Calculated properties

Q: What does PET-MAD-S 1.6 (machine-learned potential) give for the copper aluminum selenide CuAlSe2 (space group P42/m, No. 84)?
A: The formation energy is -0.63 eV per atom.

Q: What does r²SCAN+SOC give for a neutral In vacancy in IrZnIn2 (space group P63/mmc) (32-atom cell, from the pure elements) (remark: doubtful: it includes the strain energy of another functional's geometry)?
A: The ΔE_f is -0.01 eV.

Q: What does DFT (r2SCAN) give for NiSiSe(100) surface (space group Pca21, No. 29) (8.5 Å film)?
A: The average nearest-neighbor distance ⟨d_NN⟩ is 2.248 Å, the z_max − z_min of the slab's atomic positions is 7.129 Å and the separation of the closest pair of atoms is 2.138 Å.

Q: What does HISS give for Ba4Cu3 intermetallic (space group C2/m, No. 12)?
A: The N(E) within ~0.4 eV of E_F is 0.705 states/eV per atom.

Task: estimate the WC result for Ag2Al2SeS3 (space group C2, No. 5) (remark: doubtful: it includes the strain energy of another functional's geometry).
Answer: formation energy referenced to the I-42d phases of AgAlS2 and AgAlSe2 2.917 meV per atom

Task: estimate the DFT (PBEsol) result for a neutral vacant K site (Va_{K}) (9-fold site) in potassium silver fluoride K3Ag2F7 (space group Ccce, No. 68) (24-atom cell).
Answer: N(E) within ~0.4 eV of E_F 0.231 states/eV per atom

Q: What does DFT (PBEsol) give for Ca8Mg2In intermetallic (space group Imm2, No. 44)?
A: The formation energy is -0.11 eV per atom.

Task: estimate the BEEF-vdW result for a (010)-oriented surface of BaPd2Al5 intermetallic (space group Immm, No. 71) (18.3 Å film) (remark: doubtful: it includes the strain energy of another functional's geometry).
Answer: surface formation energy 1.16 J m-2